Simulation summary

When Al6Si5 (R-3c) is calculated with DFT-PBEsol (remark: without LO-TO splitting), the highest phonon wavenumber at q = 0 (without LO–TO splitting) is 433 1/cm.
We ran DFT-PBEsol on CdAlAsS (R3m) (remark: doubtful) and found that its direction-averaged optical dielectric constant is 7.899 and its zero-frequency electronic refractive index (directional average) is 2.811.
We ran DFT-PBEsol on tetragonal ZrGeO<sub>4</sub> (I-4m2) and found that its electron effective mass is 0.60 m₀.
We ran DFT (LDA) on rhombohedral NiPt<sub>3</sub>Au<sub>4</sub> (R-3m) (remark: doubtful) and found that its magnetic moment is 0.1 μB per atom.
We ran rev-vdW-DF2 on r-BN (R3m) (+1% biaxial strain in the (0001) plane) and found that its strain energy E<sub>s</sub> is 5.761 meV/atom and its average in-plane normal stress (+ tensile, − compressive) is 10.27 GPa.
We ran DFT-HSE06 on tetragonal Ta<sub>5</sub>Fe (P4/mmm) (biaxial ε<sub>∥</sub> = +2.4%, (100) plane) and found that its calculated band-gap energy is 0.0 eV.
We ran PET-MAD-S 1.6 (machine-learned potential) on tetragonal MoIr (P4/mmm) and found that its lowest q = 0 optical phonon frequency ν<sub>opt</sub> (minus sign if imaginary) is 125.9 1/cm.
We ran DFT-PBEsol on trigonal TiW<sub>5</sub>Al<sub>2</sub>C<sub>4</sub> (P3m1) and found that its elastic tensor component C<sub>33</sub> is 377.2 GPa, its elastic tensor component C<sub>44</sub> is 123.3 GPa, its VRH Poisson's ratio is 0.295, its longitudinal wave speed c<sub>L</sub> in a polycrystal is 5.692 km s⁻¹, its transverse sound velocity v<sub>t</sub> of the polycrystalline aggregate is 3.070 km s⁻¹ and its Θ<sub>D</sub> (elastic) is 442.6 K.